- trigonal Ni$_4$MnRe$_4$As$_2$TeO$_{28}$ (P312, no. 149): r2SCAN+U+rVV10 calculated density 5.98 g/cm³, E$_{hull}$ (compound itself excluded from the hull) 23 meV/atom